Calculated properties

Calculations on a HfVO₄(010) slab (P2/c) (5.1-Å-thick slab) with r²SCAN yield a magnetic moment of 0.17 μB per atom.

Calculations on a silver nickel oxide(001) slab (C2/c) (5.0-Å-thick slab) with HSE06 yield a magnetic moment of 0.25 μB per atom.

With HISS, we obtain for a Ti₃Au₄Al(100) slab (I4/mmm) (8.8-Å-thick slab) a magnetic moment of 0.55 μB per atom.

Calculations on Sc2FeC2 (C2/m) with HSE06 yield a magnetic moment of 0.43 μB per atom.

With PBEsol, we obtain for a Ru₃Pt₂Ni(112̄0) slab (P3m1) (4.1-Å-thick slab) a magnetic moment of 0.15 μB per atom.

With PBEsol, we obtain for the (010) surface of CoTi2S4 (C2/m) (5.0 Å film) a magnetic moment of 0.14 μB per atom.

With HSE06, we obtain for a thallium manganese trichloride(001) slab (Pnma) (14.4-Å-thick slab) a magnetic moment of 1.00 μB per atom.

With r²SCAN, we obtain for Ta5Co (P2/m) a magnetic moment of 0.14 μB per atom.

With PBEsol, we obtain for a film with its surfaces parallel to the (100) planes of Sr₂Ni₃ (~8 Å thick, outermost Sr replaced by Ca) a magnetic moment of 0.14 μB per atom.

Calculations on a Hf₂IrCo₂(100) slab (P4/mbm) (9.9-Å-thick slab) with PBEsol yield a magnetic moment of 0.19 μB per atom.

Calculations on a Mn₂Fe₂PdNi₃(110) slab (P4/mmm) (5.6-Å-thick slab) with PBEsol yield a magnetic moment of 1.98 μB per atom.

Calculations on a RhCo₂(001) slab (P4/nmm) (10.4-Å-thick slab) with optPBE-vdW yield a magnetic moment of 1.34 μB per atom.

Calculations on the (11-20) surface of FePtPdNi (R3m) (6.7 Å film) with PBEsol yield a magnetic moment of 1.10 μB per atom.

With SCAN+rVV10, we obtain for FeAu5 (C2/m) a magnetic moment of 0.55 μB per atom.

Calculations on ScMn₂Ga₄ (I4/mmm) with r²SCAN yield a magnetic moment of 0.82 μB per atom.

Calculations on the (110) surface of LiVSi2O6 (C2/c) (12.5 Å film) with MVS yield a magnetic moment of 0.20 μB per atom.